Calculated properties

[r2SCAN+rVV10] trigonal Sc₆CsTe₆Se₃ (space group P3̄1m, no. 162): surface energy weighted by Wulff facet area fractions = 0.34 J/m2, relative area of the most exposed facet family in the Wulff construction = 47 %, flatness of the Wulff construction = 2.27, crystal elongation from the Wulff construction = 1, sphericity Ψ of the equilibrium particle shape = 0.81, formation energy of a 5 nm nanoparticle = -1.479 eV/atom
[r2SCAN] tetragonal Rh₂₀As₃P₈ (space group P4/mmm, no. 123): surface energy weighted by Wulff facet area fractions = 0.65 J/m2, relative area of the most exposed facet family in the Wulff construction = 75 %, flatness of the Wulff construction = 5.64, crystal elongation from the Wulff construction = 1, sphericity Ψ of the equilibrium particle shape = 0.58, formation energy of a 5 nm nanoparticle = -0.619 eV/atom
[r2SCAN+rVV10] orthorhombic IrMgAc₃ (space group Cmcm, no. 63): surface energy weighted by Wulff facet area fractions = 0.75 J/m2, relative area of the most exposed facet family in the Wulff construction = 22 %, flatness of the Wulff construction = 1.29, crystal elongation from the Wulff construction = 1.12, sphericity Ψ of the equilibrium particle shape = 0.92, formation energy of a 5 nm nanoparticle = -0.120 eV/atom
[r2SCAN+rVV10] monoclinic Rh₄₈CsTe₈ (space group P2/m, no. 10): surface energy weighted by Wulff facet area fractions = 0.43 J/m2, relative area of the most exposed facet family in the Wulff construction = 85 %, flatness of the Wulff construction = 9.8, crystal elongation from the Wulff construction = 1.01, sphericity Ψ of the equilibrium particle shape = 0.44
[r2SCAN+rVV10] monoclinic HfSc₂Se₅ (space group C2/m, no. 12): surface energy weighted by Wulff facet area fractions = 0.51 J/m2, relative area of the most exposed facet family in the Wulff construction = 43 %, flatness of the Wulff construction = 1.97, crystal elongation from the Wulff construction = 1.07, sphericity Ψ of the equilibrium particle shape = 0.82, formation energy of a 5 nm nanoparticle = -1.665 eV/atom
[r2SCAN] orthorhombic Ir₂AlO₆ (space group Cmmm, no. 65): surface energy weighted by Wulff facet area fractions = 1.45 J/m2, relative area of the most exposed facet family in the Wulff construction = 43 %, flatness of the Wulff construction = 1.8, crystal elongation from the Wulff construction = 1.01, sphericity Ψ of the equilibrium particle shape = 0.85, formation energy of a 5 nm nanoparticle = -1.404 eV/atom
[r2SCAN] monoclinic ZnNa₂B₂O₅ (space group C2/c, no. 15): surface energy weighted by Wulff facet area fractions = 0.38 J/m2, relative area of the most exposed facet family in the Wulff construction = 73 %, flatness of the Wulff construction = 1.05, crystal elongation from the Wulff construction = 2.8, sphericity Ψ of the equilibrium particle shape = 0.77, formation energy of a 5 nm nanoparticle = -2.198 eV/atom
[r2SCAN+rVV10] orthorhombic In (space group Cmce, no. 64) (remark: with most of the surface rearranged): surface energy weighted by Wulff facet area fractions = 0.64 J/m2, relative area of the most exposed facet family in the Wulff construction = 20 %, flatness of the Wulff construction = 1.04, crystal elongation from the Wulff construction = 1.01, sphericity Ψ of the equilibrium particle shape = 0.97, formation energy of a 5 nm nanoparticle = 0.138 eV/atom; vs experiment: In (I4/mmm): mean surface energy 0.6 J/m²
[r2SCAN] tetragonal Ru₂HfY (space group P4/mmm, no. 123): surface energy weighted by Wulff facet area fractions = 2.14 J/m2, relative area of the most exposed facet family in the Wulff construction = 18 %, flatness of the Wulff construction = 1.02, crystal elongation from the Wulff construction = 1, sphericity Ψ of the equilibrium particle shape = 0.97, formation energy of a 5 nm nanoparticle = -0.301 eV/atom
[r2SCAN] rhombohedral AuCa₂C₈ (space group R3̄m, no. 166): surface energy weighted by Wulff facet area fractions = 0.59 J/m2, relative area of the most exposed facet family in the Wulff construction = 55 %, flatness of the Wulff construction = 5.46, crystal elongation from the Wulff construction = 1, sphericity Ψ of the equilibrium particle shape = 0.58, formation energy of a 5 nm nanoparticle = -0.050 eV/atom
[r2SCAN+U] wolframite-type MoNiO₄: surface energy weighted by Wulff facet area fractions = 0.81 J/m2, relative area of the most exposed facet family in the Wulff construction = 26 %, flatness of the Wulff construction = 1.17, crystal elongation from the Wulff construction = 1.19, sphericity Ψ of the equilibrium particle shape = 0.92, formation energy of a 5 nm nanoparticle = -1.673 eV/atom
[r2SCAN+rVV10] monoclinic SbS (space group P2₁/c, no. 14): surface energy weighted by Wulff facet area fractions = 0.19 J/m2, relative area of the most exposed facet family in the Wulff construction = 27 %, flatness of the Wulff construction = 1.07, crystal elongation from the Wulff construction = 1.16, sphericity Ψ of the equilibrium particle shape = 0.94, formation energy of a 5 nm nanoparticle = -0.180 eV/atom
[r2SCAN] tetragonal Ir₆Y₇ (space group I4/mmm, no. 139): surface energy weighted by Wulff facet area fractions = 1.22 J/m2, relative area of the most exposed facet family in the Wulff construction = 40 %, flatness of the Wulff construction = 1.61, crystal elongation from the Wulff construction = 1, sphericity Ψ of the equilibrium particle shape = 0.88, formation energy of a 5 nm nanoparticle = -0.600 eV/atom
[r2SCAN] monoclinic V₃InO₈ (space group P2₁/m, no. 11): surface energy weighted by Wulff facet area fractions = 0.17 J/m2, relative area of the most exposed facet family in the Wulff construction = 62 %, flatness of the Wulff construction = 4.13, crystal elongation from the Wulff construction = 1.14, sphericity Ψ of the equilibrium particle shape = 0.64, formation energy of a 5 nm nanoparticle = -2.277 eV/atom
[r2SCAN] rhombohedral Sc₂BO₂ (space group R3̄m, no. 166): surface energy weighted by Wulff facet area fractions = 0.49 J/m2, relative area of the most exposed facet family in the Wulff construction = 78 %, flatness of the Wulff construction = 6.76, crystal elongation from the Wulff construction = 1, sphericity Ψ of the equilibrium particle shape = 0.53, formation energy of a 5 nm nanoparticle = -2.680 eV/atom
[r2SCAN+rVV10] monoclinic GaRbTe₂ (space group C2/c, no. 15): surface energy weighted by Wulff facet area fractions = 0.31 J/m2, relative area of the most exposed facet family in the Wulff construction = 29 %, flatness of the Wulff construction = 1.37, crystal elongation from the Wulff construction = 1.01, sphericity Ψ of the equilibrium particle shape = 0.92, formation energy of a 5 nm nanoparticle = -0.756 eV/atom
[r2SCAN+rVV10] tetragonal Ru₂ScSi₂ (space group I4/mmm, no. 139), face: (0 0 1): surface energy weighted by Wulff facet area fractions = 2.16 J/m2, relative area of the most exposed facet family in the Wulff construction = 33 %, flatness of the Wulff construction = 1.37, crystal elongation from the Wulff construction = 1, sphericity Ψ of the equilibrium particle shape = 0.95, formation energy of a 5 nm nanoparticle = -0.577 eV/atom
[r2SCAN+U] Cs2KCrF6 (space group Fm-3m): surface energy weighted by Wulff facet area fractions = 0.41 J/m2, relative area of the most exposed facet family in the Wulff construction = 41 %, flatness of the Wulff construction = 1, crystal elongation from the Wulff construction = 1, sphericity Ψ of the equilibrium particle shape = 0.96, formation energy of a 5 nm nanoparticle = -3.095 eV/atom
[r2SCAN] Zr2CN (space group I41/amd): surface energy weighted by Wulff facet area fractions = 1.66 J/m2, flatness of the Wulff construction = 1, crystal elongation from the Wulff construction = 1.01, sphericity Ψ of the equilibrium particle shape = 0.81, formation energy of a 5 nm nanoparticle = -1.342 eV/atom
[r2SCAN] K2OsO4 (space group I4/mmm), face: (0 0 1): surface energy weighted by Wulff facet area fractions = 0.34 J/m2, relative area of the most exposed facet family in the Wulff construction = 53 %, flatness of the Wulff construction = 2.08, crystal elongation from the Wulff construction = 1, formation energy of a 5 nm nanoparticle = -1.466 eV/atom, relative area of the {001} form in the equilibrium morphology = 53 %
[r2SCAN+rVV10] rhombohedral Ga₁₃Cs₃As₁₀ (space group R3̄, no. 148): surface energy weighted by Wulff facet area fractions = 0.68 J/m2, relative area of the most exposed facet family in the Wulff construction = 20 %, flatness of the Wulff construction = 1.07, crystal elongation from the Wulff construction = 1, sphericity Ψ of the equilibrium particle shape = 0.96, formation energy of a 5 nm nanoparticle = -0.291 eV/atom
[r2SCAN] CsRbGa2O(BO3)2 (space group C2221): surface energy weighted by Wulff facet area fractions = 0.32 J/m2, relative area of the most exposed facet family in the Wulff construction = 72 %, flatness of the Wulff construction = 4.93, crystal elongation from the Wulff construction = 1.1, sphericity Ψ of the equilibrium particle shape = 0.60, formation energy of a 5 nm nanoparticle = -2.216 eV/atom
[r2SCAN+D4] trigonal Bi₂Au₅Sb₄ (space group P3̄m1, no. 164) (remark: with most of the surface rearranged): surface energy weighted by Wulff facet area fractions = 0.52 J/m2, relative area of the most exposed facet family in the Wulff construction = 32 %, flatness of the Wulff construction = 1.22, crystal elongation from the Wulff construction = 1, sphericity Ψ of the equilibrium particle shape = 0.93, formation energy of a 5 nm nanoparticle = 0.113 eV/atom
[PBEsol] Ta5Tl2Te2 (space group I4/mmm): surface energy weighted by Wulff facet area fractions = 0.43 J/m2, relative area of the most exposed facet family in the Wulff construction = 75 %, flatness of the Wulff construction = 5.8, crystal elongation from the Wulff construction = 1, formation energy of a 5 nm nanoparticle = 0.004 eV/atom